formula; space group; case; method; remark; result; measured
SbSeBr; P63mc; -; HSE06+D3(BJ); -; theoretical energy gap 1.27 eV; SbSeBr (SbSI type, Pnma): band gap = 1.84 eV
Mg4ZnS5; R3m; -; PBEsol0; -; theoretical lowest direct bandgap 4.438 eV; -
ScLaAgCu; F-43m; -; r2SCAN+SOC; doubtful; average Fermi velocity 3.472 10⁵ m/s; -
double perovskite Sr2AlNbO6; -; under uniaxial strain of -0.8% in the [110] direction; PBEsol; -; "lowest zone-center optical phonon frequency (negative if imaginary) -58.73 cm^-1; mean clamped-ion dielectric constant 4.640; long-wavelength index of refraction (isotropic average) 2.154"; -
CoCu2; C2/m; -; PBEsol; -; "density of states N(E) averaged over approximately E_F ± 0.2 eV 0.987 states/eV per atom; spin polarization near E_F -68.02 %; VRH shear modulus G 67.31 GPa; isotropic Young's modulus in the Voigt–Reuss–Hill (VRH) scheme 179.8 GPa; max. atomic spin moment m_s 1.583 Bohr magnetons; Hill-averaged Poisson ratio 0.335"; -
Sc2YAl3N6; P3m1; -; DD-RSH-CAM; -; theoretical energy gap 1.56 eV; -
V2Cr3; I4/mmm; +1% isotropic strain within the (110) plane; HSE06; -; theoretical energy gap 0.00 eV; -
LuMoN3; Cmcm; -; HSE06; -; theoretical lowest direct bandgap 1.652 eV; -